Simulation summary

| Formula | Space group | Case | Functional | Remark | Result |
|---|---|---|---|---|---|
| diamond cubic Si | - | yttrium on a lattice site (YSi), growth conditions most conducive to defect formation | r2SCAN with HSE06 band edges | - | defect formation energy of the +1 charge state for E_F at the valence band edge 3.86 eV |
| wolframite-type NbScO4 | P2/c, monoclinic | titanium incorporated on the niobium sublattice (TiNb), growth conditions most conducive to defect formation | r2SCAN with HSE06 band edges | further charges may be stable | defect formation energy of the +3 charge state for E_F at the valence band edge -1.03 eV; defect formation energy of the +2 charge state for E_F at the valence band edge -0.17 eV; defect formation energy of the +1 charge state for E_F at the valence band edge 0.62 eV; defect formation energy of the 0 charge state for E_F at the valence band edge 1.86 eV; defect formation energy of the -1 charge state for E_F at the valence band edge 2.87 eV |
| melilite-type MgSr2Ge2O7 | - | antimony incorporated on the germanium sublattice (SbGe), growth conditions most conducive to defect formation | r2SCAN with HSE06 band edges | - | defect formation energy of the +1 charge state for E_F at the valence band edge -1.67 eV; defect formation energy of the 0 charge state for E_F at the valence band edge 1.82 eV; defect formation energy of the -1 charge state for E_F at the valence band edge 5.77 eV |
| Mg3V2O8 | R-3m | Ni on Mg's site, in the growth that favours it most | r2SCAN with HSE06 band edges | - | defect formation energy of the +1 charge state for E_F at the valence band edge -1.30 eV; defect formation energy of the 0 charge state for E_F at the valence band edge 0.08 eV |
| ordered Hg0.125Cd0.875Te | F-43m, cubic | manganese incorporated on the cadmium sublattice (MnCd), 24g site at (0.0, 0.25, 0.25), under growth conditions most favorable to the defect | r2SCAN+rVV10 with HSE06 band edges | - | defect formation energy of the 0 charge state for E_F at the valence band edge 0.08 eV |
| Ga2BaSi2O8 | C2/c, monoclinic | hydrogen at an interstitial site (H_{i}), growth conditions most conducive to defect formation | r2SCAN with HSE06 band edges | - | defect formation energy of the 0 charge state for E_F at the valence band edge 2.19 eV |
| kieserite (MgSO4·H2O) | - | copper incorporated on the magnesium sublattice (CuMg), growth conditions most conducive to defect formation | r2SCAN with HSE06 band edges | - | defect formation energy of the +1 charge state for E_F at the valence band edge -1.10 eV; defect formation energy of the 0 charge state for E_F at the valence band edge 0.08 eV |
| Ba2GeO4 | P21/c, monoclinic | chlorine incorporated on the oxygen sublattice (ClO), Wyckoff 4e, fractional coordinates (0.3, 0.51, 0.07), defect formation energy minimized over allowed chemical potentials | r2SCAN with HSE06 band edges | - | defect formation energy of the +1 charge state for E_F at the valence band edge -1.23 eV |
| ε-Ag2V4O11 | C2/m | F on O's site, site 4i at 0.18 0 0.02, in equilibrium with the phases into which the crystal would decompose | r2SCAN with HSE06 band edges | further charges may be stable | defect formation energy of the 0 charge state for E_F at the valence band edge 0.37 eV |
| YOF | Pnma | C on O's site, in the growth that favours it most | r2SCAN with HSE06 band edges | - | defect formation energy of the +2 charge state for E_F at the valence band edge -2.51 eV |
| YSeO3F | P21/m, monoclinic | interstitial oxygen (O_{i}), growth conditions most conducive to defect formation | r2SCAN with HSE06 band edges | - | defect formation energy of the +2 charge state for E_F at the valence band edge 1.27 eV; defect formation energy of the 0 charge state for E_F at the valence band edge 1.15 eV |
| ordered Ba0.75Sr0.25O | Cmmm, orthorhombic | chlorine incorporated on the oxygen sublattice (ClO), Wyck. 4h, x/a = 0.26, y/b = 0, z/c = 0.5, allowed chemical potentials that minimize the defect's E_f | r2SCAN with HSE06 band edges | further charges may be stable | defect formation energy of the +1 charge state for E_F at the valence band edge -2.23 eV; defect formation energy of the 0 charge state for E_F at the valence band edge 1.16 eV |
| ZrBaN2 | P4/nmm, tetragonal | barium antisite on the zirconium site (BaZr), growth conditions most conducive to defect formation | r2SCAN with HSE06 band edges | - | defect formation energy of the -1 charge state for E_F at the valence band edge 3.46 eV; defect formation energy of the -2 charge state for E_F at the valence band edge 4.89 eV |
| huanzalaite (WMgO4) | - | iron incorporated on the magnesium sublattice (FeMg), growth conditions most conducive to defect formation | r2SCAN with HSE06 band edges | further charges may be stable | defect formation energy of the 0 charge state for E_F at the valence band edge -0.02 eV |
| InNbO4 | P2/c | Ti on Nb's site, in the growth that favours it most | r2SCAN with HSE06 band edges | further charges may be stable | defect formation energy of the +3 charge state for E_F at the valence band edge -0.96 eV; defect formation energy of the +2 charge state for E_F at the valence band edge -0.10 eV; defect formation energy of the +1 charge state for E_F at the valence band edge 0.64 eV; defect formation energy of the -1 charge state for E_F at the valence band edge 2.93 eV |
| gamma-MnP4 | - | arsenic incorporated on the phosphorus sublattice (AsP), Wyckoff site 4a, (x, y, z) = (0.2, 0.25, 0.44), atomic chemical potentials minimizing the defect formation energy | r2SCAN with HSE06 band edges | - | defect formation energy of the 0 charge state for E_F at the valence band edge 0.27 eV |
| thortveitite (Sc2Si2O7) | - | cobalt incorporated on the scandium sublattice (CoSc), growth conditions most conducive to defect formation | r2SCAN with HSE06 band edges | - | defect formation energy of the +3 charge state for E_F at the valence band edge -0.04 eV; defect formation energy of the +1 charge state for E_F at the valence band edge 0.31 eV |
| MgP2O6 | C2/c, monoclinic | copper incorporated on the magnesium sublattice (CuMg), 4c site (0.25, 0.25, 0), most favorable growth conditions for this defect | r2SCAN with HSE06 band edges | - | defect formation energy of the +1 charge state for E_F at the valence band edge -1.33 eV; defect formation energy of the 0 charge state for E_F at the valence band edge 0.14 eV |
| Nb2O14S3 | Pna21, orthorhombic | tungsten incorporated on the niobium sublattice (WNb), Wyckoff site 4a, (x, y, z) = (0.06, 0.12, 0), atomic chemical potentials minimizing the defect formation energy | r2SCAN with HSE06 band edges | - | defect formation energy of the +1 charge state for E_F at the valence band edge -2.46 eV; defect formation energy of the 0 charge state for E_F at the valence band edge 0.60 eV; defect formation energy of the -1 charge state for E_F at the valence band edge 5.40 eV |
| InSiO3 | P-31m, trigonal | sulfur incorporated on the oxygen sublattice (SO), growth conditions most conducive to defect formation | r2SCAN with HSE06 band edges | further charges may be stable | defect formation energy of the +1 charge state for E_F at the valence band edge 0.50 eV |
| LuBiB2O6 | R-3, rhombohedral | nickel incorporated on the lutetium sublattice (NiLu), growth conditions most conducive to defect formation | r2SCAN with HSE06 band edges | - | defect formation energy of the +1 charge state for E_F at the valence band edge 0.53 eV |
| M-type TaTbO4 | - | interstitial tantalum (Ta_{i}), growth conditions most conducive to defect formation | r2SCAN with HSE06 band edges | further charges may be stable | defect formation energy of the +1 charge state for E_F at the valence band edge 0.54 eV |
| Li2GeF6 | P42/mnm | interstitial Ge, in the growth that favours it most | r2SCAN with HSE06 band edges | further charges may be stable | defect formation energy of the +1 charge state for E_F at the valence band edge -0.50 eV |
| SrSi7N10 | Pc | Si on N's site, site 2a at 0.2 0.16 0.33, in the growth that favours it most | r2SCAN with HSE06 band edges | further charges may be stable | defect formation energy of the +2 charge state for E_F at the valence band edge -0.21 eV |
| anatase TiO2 | I41/amd, tetragonal | selenium incorporated on the oxygen sublattice (SeO), growth conditions most conducive to defect formation | r2SCAN with HSE06 band edges | further charges may be stable | defect formation energy of the +4 charge state for E_F at the valence band edge -6.52 eV; defect formation energy of the +2 charge state for E_F at the valence band edge -2.08 eV; defect formation energy of the +1 charge state for E_F at the valence band edge 0.88 eV |
| ordered Mg0.5Hg0.5O | R-3m, rhombohedral | mercury antisite on the magnesium site (HgMg), reservoirs: phases into which the host would decompose | r2SCAN with HSE06 band edges | - | defect formation energy of the +1 charge state for E_F at the valence band edge -0.26 eV; defect formation energy of the 0 charge state for E_F at the valence band edge 0.81 eV |
| Ga4SiO8 | C2/m, monoclinic | manganese incorporated on the gallium sublattice (MnGa), 4i site, fractional coordinates 0.46, 0, 0.28, growth regime where this defect forms most readily | r2SCAN with HSE06 band edges | further charges may be stable | defect formation energy of the +4 charge state for E_F at the valence band edge -1.47 eV; defect formation energy of the +2 charge state for E_F at the valence band edge -2.04 eV; defect formation energy of the +1 charge state for E_F at the valence band edge -0.77 eV; defect formation energy of the 0 charge state for E_F at the valence band edge 1.32 eV |
| In2Sc4O9 | P-3c1, trigonal | chlorine incorporated on the oxygen sublattice (ClO), 6f (0.31, 0, 0.25), growth limit minimizing the defect's ΔH_f | r2SCAN with HSE06 band edges | - | defect formation energy of the +1 charge state for E_F at the valence band edge -1.20 eV |
| sillenite TiBi12O20 | - | tin incorporated on the bismuth sublattice (SnBi), growth conditions most conducive to defect formation | r2SCAN with HSE06 band edges | - | defect formation energy of the +1 charge state for E_F at the valence band edge -0.65 eV |
| δ′-SrSiO3 | P21/c, monoclinic | manganese incorporated on the strontium sublattice (MnSr), Wyckoff 4e, fractional coordinates (0.26, 0.59, 0.34), defect formation energy minimized over allowed chemical potentials | r2SCAN with HSE06 band edges | further charges may be stable | defect formation energy of the +2 charge state for E_F at the valence band edge -1.22 eV; defect formation energy of the +1 charge state for E_F at the valence band edge -0.78 eV; defect formation energy of the 0 charge state for E_F at the valence band edge 1.09 eV |
| AlAgGe2O6 | C2/c, monoclinic | aluminum antisite on the germanium site (AlGe), reservoirs: phases into which the host would decompose | r2SCAN with HSE06 band edges | further charges may be stable | defect formation energy of the 0 charge state for E_F at the valence band edge 0.72 eV; defect formation energy of the -1 charge state for E_F at the valence band edge 2.05 eV |
| PdNa2O2 | Immm, orthorhombic | calcium incorporated on the sodium sublattice (CaNa), growth conditions most conducive to defect formation | r2SCAN with HSE06 band edges | further charges may be stable | defect formation energy of the +1 charge state for E_F at the valence band edge -0.13 eV |